First-principles data

compound	space group	theory	bulk modulus [GPa]
MgCuAs	P4/nmm	DFT (r2SCAN)	87